Computed values

NaAuC₂ in P6̄m2 was studied in GGA-PBEsol, where its GH equals 18.29 GPa, its E_VRH equals 47.73 GPa, its single-crystal elastic constant C11 equals 21.48 GPa, its single-crystal elastic constant C12 equals 17.91 GPa, its single-crystal elastic constant C13 equals 1.72 GPa and its single-crystal elastic constant C33 equals 477.7 GPa. ordered Hf₀.₈Zr₀.₂Se₂ in C2/m was studied in PET-OMAD-S+D3(BJ) (machine-learned potential), where its GH equals 32.57 GPa, its E_VRH equals 78.08 GPa and its VRH Poisson's ratio equals 0.199. Within PET-OMat-S (machine-learned potential), Zr8SnSi3Ge4 in Cm is found to have a GH of 65.51 GPa, an E_VRH of 166.6 GPa, a maximum phonon frequency at Γ (simulation cell) of 340.2 1/cm, a mixing enthalpy with respect to Pmc21 Zr₂SiGe and Pmc21 Zr₂SnGe of 8.894 meV atom⁻¹, a VRH Poisson's ratio of 0.271 and a vL (polycrystal) of 5.598 km/s. Within PET-OMat-S (machine-learned potential), CoNi₅Cu₁₀ in Cmmm is found to have a GH of 62.51 GPa, an E_VRH of 166.5 GPa, a maximum phonon frequency at Γ (simulation cell) of 272.1 1/cm, a mixing enthalpy with respect to Fmmm Ni₃Cu₅ and Fmmm Co₃Cu₅ of 10.47 meV atom⁻¹, a VRH Poisson's ratio of 0.332 and a vL (polycrystal) of 5.247 km/s. HfTa₃C₂As₂ in P3m1 was studied in PET-OMat-S (machine-learned potential), where its GH equals 130.5 GPa, its E_VRH equals 322.1 GPa, its single-crystal elastic constant C11 equals 333.6 GPa, its single-crystal elastic constant C12 equals 105.4 GPa, its single-crystal elastic constant C13 equals 141.2 GPa and its single-crystal elastic constant C33 equals 386.4 GPa. Within GFN1-xTB (tight binding), Al₃BAsP₃ in Cm is found to have a GH of 43.25 GPa, an E_VRH of 110.5 GPa, a maximum phonon frequency at Γ (simulation cell) of 545.1 1/cm, a mixing enthalpy with respect to Cm Al₃BAs₄ and Cm Al₃BP₄ of -74.45 meV atom⁻¹, a VRH Poisson's ratio of 0.277 and a theoretical Vickers hardness (Hv, empirical model) of 6.530 GPa. Within MACE-MPA-0 (machine-learned potential), Pt₅PdCu₆ in P2/m is found to have a GH of 59.20 GPa, an E_VRH of 158.6 GPa, a VRH Poisson's ratio of 0.340, a vL (polycrystal) of 4.081 km/s, a polycrystalline transverse sound velocity of 2.012 km/s and a ΘD (elastic) of 280.1 K. PtNiCu3 in Imm2 was studied in EAM (force field), where its GH equals 57.51 GPa, its E_VRH equals 153.9 GPa, its VRH Poisson's ratio equals 0.338, its vL (polycrystal) equals 4.329 km/s, its polycrystalline transverse sound velocity equals 2.139 km/s and its ΘD (elastic) equals 314.6 K. Within PET-OMat-S (machine-learned potential), VPt₂Pd₆ in Fmmm is found to have a GH of 66.30 GPa, an E_VRH of 178.1 GPa, a VRH Poisson's ratio of 0.343, a vL (polycrystal) of 4.571 km/s, a polycrystalline transverse sound velocity of 2.236 km/s and a ΘD (elastic) of 303.1 K. Within MACE-MPA-0 (machine-learned potential), Nb₄NiInC₂ in P6̄m2 is found to have a GH of 57.64 GPa, an E_VRH of 154.9 GPa, a single-crystal elastic constant C11 of 251.9 GPa, a single-crystal elastic constant C12 of 115.7 GPa, a single-crystal elastic constant C13 of 126.5 GPa and a single-crystal elastic constant C33 of 243.5 GPa. W₂MoGe₃Si₃ in I4mm was studied in PET-OMAD-S (machine-learned potential), where its GH equals 148.2 GPa, its E_VRH equals 354.2 GPa, its VRH Poisson's ratio equals 0.196, its vL (polycrystal) equals 6.251 km/s, its polycrystalline transverse sound velocity equals 3.846 km/s and its ΘD (elastic) equals 522.9 K. CaPbSn₂Te₃S in C2/m was studied in MACE-MPA-0 (machine-learned potential), where its GH equals 21.54 GPa, its E_VRH equals 54.94 GPa, its maximum phonon frequency at Γ (simulation cell) equals 178.7 1/cm, its VRH Poisson's ratio equals 0.275, its vL (polycrystal) equals 3.454 km/s and its polycrystalline transverse sound velocity equals 1.923 km/s.